Simulation summary

r²SCAN+SOC predicts that SnGe (Pmma) (remark: doubtful: it includes the strain energy of another functional's geometry) has an enthalpy of formation of 0.07 eV atom⁻¹.

PBE gives Ga3AlAs2P2 (Cm) (remark: doubtful: it includes the strain energy of another functional's geometry) an enthalpy of formation of -0.42 eV atom⁻¹.

LDA predicts that Ge3Si3N8 (P-6) has an enthalpy of formation of -0.98 eV atom⁻¹.

MACE-MPA-0 (machine-learned potential) gives Ga5In3As8 (Cm) an enthalpy of formation of -0.29 eV atom⁻¹.

LDA predicts that a free-standing 2D crystal of SnHfSe2Te2 (Pm) (1 layer) has an enthalpy of formation of -0.56 eV atom⁻¹.

PBEsol predicts that ZnMg2O3 (P-3m1) has an enthalpy of formation of -2.30 eV atom⁻¹.

PBE gives Nb2TaC3 (I4/mmm) an enthalpy of formation of -0.63 eV atom⁻¹.

rev-vdW-DF2 gives Al2Li3 (R-3m) (remark: doubtful: it includes the strain energy of another functional's geometry) an enthalpy of formation of -0.21 eV atom⁻¹.